{"formula": "gaseous CF3CHF", "case": "name: 1,2,2,2-tetrafluoroethyl radical", "xc": "ωB97M-V//ωB97X-D3(BJ)", "cation energy change on optimisation from the neutral molecule's geometry [eV]": -0.74, "energy of the relaxed anion relative to the anion at the neutral geometry [eV]": -0.81}